compound & system & theory & remark & bond dissociation energy D_0 [eV] \\
\hline
gas-phase dissociation MgMe2 → MgMe + CH3 & - & PBE0-D3(BJ)//ωB97X-D3(BJ) & not checked against measurements & 2.56 \\
the gas-phase dissociation HNEtMe → NEtMe + H & parent molecule: ethylmethylamine & B2GP-PLYP-D3(BJ)//ωB97X-D3(BJ) & not checked against measurements & 3.85 \\
the gas-phase dissociation ZrHF3 → ZrF3 + H & - & ωB97M-V//ωB97X-D3(BJ) & not checked against measurements & 3.16 \\
Ge(CF$_3$) → Ge + CF$_3$ (gas phase) & - & r2SCAN-D4//ωB97X-D3(BJ) & not checked against measurements; an atom's spin-orbit lowering may be too small & 2.45 \\